Relaxed structures from a DFT study of Cl substituting for Al at the coincidence interface of NiAl(110) with N-terminated wurtzite AlN(000-1)

They can include metastable forms and reference structures, such as a clean host or a free molecule. Learned potentials proposed many of the starting structures, and made any amorphous part.

A slab (Al97ClN44Ni54, net moment 6.8 μB), relaxed in r2SCAN with the first 38 atoms held:
196
Lattice="0 8.0993 0 -11.4542 0 0 0 0 35.66" pbc="T T F"
N -9.78 0.406 13.835
N -4.585 1.871 13.835
N -7.696 2.583 13.781
N -10.831 3.317 13.76
N -2.509 4.079 13.802
N -5.62 4.825 13.829
N -8.712 5.543 13.826
N -0.382 6.274 13.809
N -3.549 7.023 13.772
N -6.683 7.758 13.758
N -1.451 1.138 13.863
Al -2.155 5.847 14.304
Al -3.206 0.655 14.429
Al -6.334 1.389 14.372
Al -9.443 2.183 14.405
Al -10.458 5.036 14.375
Al -5.301 6.611 14.374
Al -1.115 2.923 14.454
Al -4.247 3.633 14.496
Al -7.349 4.309 14.469
Al -8.4 7.311 14.474
Al -0.059 8.02 14.504
Ni -9.267 3.592 16.743
Ni -6.362 7.704 16.664
Ni -3.523 7.71 16.779
Al -7.821 1.606 16.923
Al -4.938 1.633 16.898
Al -2.098 1.623 16.938
Ni -6.432 3.643 16.889
Ni -0.684 3.629 16.87
Ni -3.584 3.658 16.941
Ni -9.199 7.661 16.92
Al -10.706 1.596 16.952
Al -10.674 5.668 17.004
Al -7.819 5.661 16.959
Al -4.978 5.652 16.973
Al -2.094 5.662 17.019
Ni -0.631 7.693 16.954
N -6.327 1.444 6.547
N -4.243 3.665 6.538
N -10.492 5.133 6.516
N -0.079 8.073 6.5
N -3.203 0.723 6.625
N -9.45 2.193 6.63
N -1.124 2.918 6.631
N -7.367 4.394 6.618
N -2.157 5.874 6.64
N -5.284 6.606 6.553
N -8.406 7.347 6.627
Al -9.851 0.407 6.948
Al -1.403 1.105 6.948
Al -4.622 1.937 6.921
Al -5.57 4.858 6.918
Al -0.351 6.331 6.904
Al -6.606 7.796 6.929
Al -7.656 2.588 6.962
Al -10.819 3.434 6.965
Al -2.548 4.087 6.973
Al -8.801 5.559 6.953
Al -3.589 7.039 6.977
N -9.772 0.399 8.892
N -1.465 1.147 8.892
N -4.56 1.859 8.895
N -7.714 2.622 8.902
N -10.829 3.327 8.91
N -2.482 4.088 8.911
N -5.63 4.804 8.892
N -8.729 5.557 8.896
N -0.419 6.289 8.902
N -3.518 7.028 8.921
N -6.676 7.758 8.904
Al -3.197 0.696 9.441
Al -6.317 1.422 9.38
Al -9.448 2.153 9.433
Al -1.122 2.893 9.438
Al -4.247 3.627 9.394
Al -7.362 4.376 9.434
Al -10.489 5.109 9.389
Al -2.142 5.844 9.443
Al -5.292 6.57 9.381
Al -8.407 7.315 9.431
Al -0.08 8.052 9.394
N -6.322 1.446 11.326
N -9.449 2.172 11.346
N -4.25 3.654 11.336
N -10.48 5.123 11.338
N -5.29 6.594 11.326
N -8.425 7.333 11.349
N -0.082 8.081 11.344
N -3.198 0.718 11.366
N -1.13 2.911 11.352
N -7.366 4.388 11.355
N -2.156 5.861 11.37
Al -6.671 7.783 11.837
Al -9.792 0.42 11.903
Al -1.453 1.159 11.92
Al -4.584 1.901 11.886
Al -7.701 2.623 11.862
Al -10.832 3.359 11.855
Al -2.51 4.093 11.882
Al -5.62 4.838 11.889
Al -8.735 5.573 11.894
Al -0.396 6.315 11.871
Al -3.549 7.052 11.851
Ni -9.239 1.584 18.947
Ni -6.388 1.629 18.948
Al -10.67 3.628 18.892
Al -7.839 3.628 18.892
Al -4.98 3.641 18.933
Al -2.098 3.641 18.926
Al -10.669 7.684 18.94
Al -7.789 7.685 18.891
Al -4.976 7.698 18.853
Al -2.122 7.695 18.91
Ni -3.549 1.633 18.974
Ni -0.672 1.608 18.973
Ni -6.402 5.648 19.007
Ni -9.224 5.659 18.995
Ni -3.56 5.672 18.977
Ni -0.652 5.666 18.975
Ni -9.249 3.633 20.93
Ni -0.657 3.638 20.933
Ni -6.388 7.684 20.925
Ni -3.547 7.691 20.931
Al -10.679 1.613 20.96
Al -7.821 1.609 20.96
Al -4.97 1.613 20.962
Al -2.102 1.615 20.971
Ni -6.402 3.638 20.975
Ni -3.537 3.642 20.971
Al -10.681 5.661 20.985
Al -7.826 5.661 20.999
Al -4.965 5.665 20.993
Al -2.096 5.666 20.982
Ni -9.235 7.686 20.97
Ni -0.671 7.692 20.956
Ni -9.248 1.606 22.978
Ni -6.396 1.62 22.965
Ni -3.55 1.615 22.972
Ni -0.65 1.603 22.977
Al -10.676 3.639 22.981
Al -7.84 3.636 22.991
Al -4.978 3.638 23
Al -2.07 3.64 22.98
Ni -6.402 5.646 23.013
Ni -3.525 5.65 23.004
Ni -9.263 5.675 23.024
Ni -0.648 5.672 23.015
Al -10.679 7.685 22.982
Al -7.812 7.688 23
Al -4.975 7.683 22.985
Al -2.107 7.682 22.984
Al -2.115 1.603 24.938
Al -10.671 1.636 25.003
Al -7.819 1.604 24.994
Al -4.989 1.624 25.008
Ni -9.228 3.635 25.018
Ni -3.519 3.65 24.971
Ni -0.623 3.618 25.028
Al -7.834 5.675 25.029
Al -4.984 5.668 25.014
Al -2.062 5.67 25.023
Ni -9.272 7.682 25.028
Ni -3.57 7.68 25.017
Ni -0.616 7.688 25.004
Ni -6.461 3.656 25.063
Al -10.687 5.621 25.077
Ni -6.4 7.694 25.059
Ni -9.288 1.553 26.935
Ni -0.713 1.608 26.892
Al -4.921 3.654 26.947
Al -2.094 3.661 26.95
Al -2.083 7.68 26.949
Ni -3.497 1.607 26.954
Ni -6.435 1.671 27.03
Ni -9.201 5.667 27.007
Ni -3.549 5.713 26.976
Ni -10.614 3.642 27.097
Ni -6.451 5.668 27.064
Ni -0.592 5.665 27.124
Al -10.636 7.642 27.142
Al -7.844 7.729 27.093
Al -5.036 7.722 27.12
Al -7.988 3.545 27.202
Al -10.792 1.84 28.792
Ni -6.179 3.737 28.845
Ni -0.837 3.719 28.834
Ni -3.498 3.706 28.896
Ni -3.454 7.755 28.889
Ni -0.818 7.846 28.874
Al -4.906 1.665 29.011
Al -7.845 5.518 29.016
Al -2.129 1.713 29.145
Al -4.869 5.725 29.077
Al -2.102 5.745 29.119
Cl -8.505 6.272 30.878

A slab (Al97ClN44Ni54, net moment 6.8 μB), relaxed in r2SCAN with the first 38 atoms held:
196
Lattice="0 8.0993 0 -11.4542 0 0 0 0 35.66" pbc="T T F"
N -9.78 0.406 13.835
N -4.585 1.871 13.835
N -7.696 2.583 13.781
N -10.831 3.317 13.76
N -2.509 4.079 13.802
N -5.62 4.825 13.829
N -8.712 5.543 13.826
N -0.382 6.274 13.809
N -3.549 7.023 13.772
N -6.683 7.758 13.758
N -1.451 1.138 13.863
Al -2.155 5.847 14.304
Al -3.206 0.655 14.429
Al -6.334 1.389 14.372
Al -9.443 2.183 14.405
Al -10.458 5.036 14.375
Al -5.301 6.611 14.374
Al -1.115 2.923 14.454
Al -4.247 3.633 14.496
Al -7.349 4.309 14.469
Al -8.4 7.311 14.474
Al -0.059 8.02 14.504
Ni -9.267 3.592 16.743
Ni -6.362 7.704 16.664
Ni -3.523 7.71 16.779
Al -7.821 1.606 16.923
Al -4.938 1.633 16.898
Al -2.098 1.623 16.938
Ni -6.432 3.643 16.889
Ni -0.684 3.629 16.87
Ni -3.584 3.658 16.941
Ni -9.199 7.661 16.92
Al -10.706 1.596 16.952
Al -10.674 5.668 17.004
Al -7.819 5.661 16.959
Al -4.978 5.652 16.973
Al -2.094 5.662 17.019
Ni -0.631 7.693 16.954
N -6.326 1.444 6.545
N -4.243 3.665 6.541
N -10.492 5.133 6.517
N -0.079 8.073 6.501
N -3.203 0.723 6.625
N -9.45 2.193 6.629
N -1.124 2.918 6.631
N -7.367 4.394 6.618
N -2.157 5.874 6.64
N -5.284 6.606 6.552
N -8.406 7.347 6.627
Al -9.851 0.407 6.949
Al -1.403 1.105 6.948
Al -4.623 1.937 6.92
Al -5.57 4.858 6.919
Al -0.351 6.331 6.905
Al -6.606 7.797 6.929
Al -7.656 2.588 6.961
Al -10.818 3.433 6.965
Al -2.547 4.088 6.974
Al -8.801 5.558 6.953
Al -3.589 7.039 6.977
N -9.772 0.399 8.893
N -1.465 1.147 8.893
N -4.561 1.859 8.895
N -7.714 2.622 8.901
N -10.829 3.327 8.91
N -2.481 4.088 8.912
N -5.63 4.804 8.892
N -8.729 5.556 8.896
N -0.418 6.29 8.903
N -3.518 7.028 8.921
N -6.675 7.758 8.904
Al -3.198 0.696 9.441
Al -6.317 1.422 9.38
Al -9.447 2.153 9.433
Al -1.122 2.893 9.439
Al -4.247 3.627 9.394
Al -7.361 4.376 9.434
Al -10.489 5.108 9.39
Al -2.142 5.844 9.442
Al -5.292 6.57 9.382
Al -8.407 7.315 9.431
Al -0.08 8.052 9.395
N -6.322 1.446 11.326
N -9.449 2.172 11.346
N -4.25 3.653 11.337
N -10.48 5.123 11.338
N -5.29 6.594 11.327
N -8.424 7.333 11.349
N -0.082 8.081 11.345
N -3.198 0.718 11.365
N -1.13 2.911 11.353
N -7.366 4.388 11.355
N -2.156 5.861 11.37
Al -6.671 7.783 11.838
Al -9.792 0.419 11.903
Al -1.453 1.159 11.92
Al -4.584 1.901 11.886
Al -7.701 2.623 11.862
Al -10.831 3.359 11.855
Al -2.51 4.093 11.883
Al -5.62 4.838 11.889
Al -8.735 5.573 11.894
Al -0.396 6.315 11.872
Al -3.549 7.052 11.851
Ni -9.24 1.583 18.948
Ni -6.389 1.627 18.95
Al -10.67 3.626 18.891
Al -7.841 3.625 18.889
Al -4.981 3.638 18.93
Al -2.097 3.639 18.925
Al -10.669 7.684 18.942
Al -7.791 7.686 18.894
Al -4.977 7.698 18.855
Al -2.12 7.695 18.916
Ni -3.549 1.631 18.979
Ni -0.672 1.607 18.978
Ni -6.403 5.648 18.998
Ni -9.224 5.658 18.989
Ni -3.56 5.671 18.973
Ni -0.651 5.664 18.975
Ni -9.25 3.633 20.922
Ni -0.655 3.635 20.933
Ni -6.395 7.682 20.932
Ni -3.551 7.692 20.935
Al -10.674 1.61 20.967
Al -7.826 1.608 20.966
Al -4.975 1.61 20.968
Al -2.1 1.611 20.976
Ni -6.407 3.636 20.964
Ni -3.537 3.639 20.965
Al -10.678 5.66 20.981
Al -7.828 5.659 20.992
Al -4.968 5.665 20.981
Al -2.095 5.666 20.976
Ni -9.237 7.682 20.978
Ni -0.661 7.69 20.967
Ni -9.246 1.604 22.998
Ni -6.409 1.62 22.979
Ni -3.55 1.611 22.978
Ni -0.641 1.596 22.984
Al -10.674 3.638 22.979
Al -7.846 3.634 22.987
Al -4.979 3.636 22.985
Al -2.07 3.637 22.978
Ni -6.405 5.648 22.997
Ni -9.256 5.678 23.015
Ni -3.535 5.655 22.979
Ni -0.645 5.676 23.003
Al -10.664 7.686 23.008
Al -7.813 7.689 23.011
Al -4.989 7.686 22.996
Al -2.108 7.683 22.989
Al -2.11 1.599 24.943
Al -10.671 1.636 25.015
Al -7.812 1.59 25.029
Al -4.998 1.609 25.006
Ni -9.236 3.646 25.025
Ni -3.53 3.633 24.959
Ni -0.619 3.631 25.03
Ni -6.441 3.653 25.02
Al -10.677 5.63 25.05
Al -7.819 5.678 25.02
Al -4.974 5.671 24.994
Al -2.103 5.671 24.978
Ni -3.588 7.69 25.023
Ni -0.61 7.678 25.026
Ni -9.235 7.677 25.074
Ni -6.426 7.685 25.091
Ni -9.302 1.564 26.916
Ni -0.718 1.603 26.907
Al -4.915 3.646 26.94
Al -2.102 3.642 26.938
Ni -3.515 1.593 26.957
Ni -6.371 1.706 27.015
Ni -9.199 5.625 26.986
Ni -6.392 5.61 26.98
Ni -3.543 5.705 26.988
Ni -0.706 5.671 26.99
Al -2.1 7.69 26.957
Ni -10.614 3.633 27.137
Al -10.568 7.648 27.126
Al -5.098 7.702 27.129
Al -7.962 3.521 27.168
Al -10.799 1.804 28.816
Ni -6.184 3.712 28.843
Ni -3.487 3.662 28.895
Ni -0.862 3.675 28.866
Al -10.709 5.503 28.905
Al -7.787 5.525 28.895
Ni -3.48 7.715 28.884
Ni -0.739 7.716 28.858
Al -4.915 1.644 29.017
Al -2.127 1.621 29.13
Al -4.894 5.697 29.082
Al -2.115 5.711 29.157
Cl -9.149 5.747 30.704
